Computed values

| formula | symmetry | functional | electric field gradient (EFG) V$_{zz}$ at nickel nuclei [×10²¹ V/m²] | asymmetry parameter of the electric field gradient at Ni | size of the Ni NMR quadrupolar coupling C$_{Q}$ [MHz] | highest-frequency Ni NQR line [MHz] | electric field gradient (EFG) V$_{zz}$ at iron nuclei [×10²¹ V/m²] | asymmetry parameter of the electric field gradient at Fe |
|---|---|---|---|---|---|---|---|---|
| NiFeTe$_{2}$ | P$\bar{4}$m2 | r²SCAN+rVV10 | 2.68 | 0.00 | 10.5 | 5.24 | -1.05 | 0.00 |